Computed values

Ba₂HfPoO₆ [R-3, #148] / r2SCAN / average electron effective mass 0.60 m0
YP₁₂I₃ [P-1, #2] / r²SCAN+rVV10 / average electron effective mass 0.27 m0
Hg₃S₂F₂ [I2₁3, #199] / r²SCAN+rVV10 / D_calc 8.83 g/cm^3 / E_hull (compound itself excluded from the hull) -62 meV per atom / cohesion energy 2.37 eV per atom [experiment: density 8.68 g/cm³ (powder, X-ray density)]
HfTaNb₄ [P-3m1, #164] / PBEsol / Allen–Dynes logarithmic average frequency 12.6 meV / London penetration depth λ_L in the clean limit 55 nm / intrinsic coherence length ξ_0 13 nm / superconducting gap variation over the Fermi surface 21 % / product λ⟨ω²⟩ of EPC constant and mean square phonon frequency 307 meV²
CsKTeO₃ [P-3m1, #164] / an independent-particle absorption spectrum (r²SCAN, shifted to HSE06's gap) (remark: by direct transitions alone, 0.16 eV above the indirect gap) / E(α = 1 μm⁻¹) 4.84 eV
Pd2HfIn [Fm-3m] / r²SCAN, from the optical spectrum / conduction-electron plasma energy 4.59 eV
Na5VS4Cl2 [Amm2] / r²SCAN+rVV10 / lowest optical phonon frequency at Γ 71 cm^-1 / wavenumber of the highest vibrational mode at the Brillouin zone center with TO–LO splitting 511 cm^-1 / mean infrared-active phonon frequency 137 cm^-1
Na₂YInO₄ [R-3m, #166] / HSE06 / calculated min. direct gap 3.99 eV
AgI [P63mc] / at 0 K, r²SCAN+rVV10 / largest component of the clamped Pockels tensor 0.62 pm/V / max. n³r^S 6.9 pm/V / clamped (n³r/ε)_max with ε along the field 1.19 pm/V
MgPdGa [P63/mmc] / r²SCAN, from the optical spectrum / conduction-electron plasma energy 7.29 eV
ZrOTe [P4/nmm, #129] / derived from G0W0 from r²SCAN (with r²SCAN's spin-orbit coupling added) / calculated absolute difference between the G0W0+SOC band gap and 0.8 eV 0.57 eV
CaHf2S4 [C2/m] / r2SCAN / atomic volume 22 Å^3/atom